PBEsol predicts that C<sub>3</sub>MoNbW (P-6m2) (P-6m2-ordered, unlike-pair fraction 0%) has a density of states within about 0.4 eV of the Fermi energy of 0.366 states/eV per atom. PBEsol gives BaCaSi<sub>4</sub> (C222<sub>1</sub>) ((010) plane strained biaxially by +2.25%) a density of states within about 0.4 eV of the Fermi energy of 0.246 states/eV per atom, an E<sub>strain</sub> of 8.761 meV/atom and a mean biaxial stress (tension positive) of 2.643 GPa. PBE predicts that MgRuSn<sub>4</sub> (I4/mcm) (+2.4% (001) biaxial strain, out-of-plane dimension fixed) (remark: doubtful) has a density of states within about 0.4 eV of the Fermi energy of 0.298 states/eV per atom and an E<sub>strain</sub> of 13.16 meV/atom. r2SCAN gives HgBa2Ca2Zn3O8 (P4/mmm) a density of states within about 0.4 eV of the Fermi energy of 0.121 states/eV per atom.